First-principles data

O⁻ formation from gaseous WO(OH) by electron-induced ion-pair dissociation, leaving W(OH)⁺ by PBE0-D3(BJ)//ωB97X-D3(BJ) (remark: not checked against measurements) → thermochemical threshold at 0 K 13.51 eV